Calculated properties

Q: What does r2SCAN on HSE06 geometries give for C on N's site next to C on N's site in wurtzite AlN in P63mc (charge -1, spin 1/2, about Cs symmetry, nucleus: Al with 1 C at 1.91 Å and 3 N at 1.91 to 1.93 Å, 1.91 Å from the atom with the most spin) (remark: the isotropic part lacks core polarization)?
A: The ²⁷Al isotropic hyperfine coupling constant is 10.0 MHz and the ²⁷Al anisotropic hyperfine constant b (A∥ = a + 2b) is 1.90 MHz.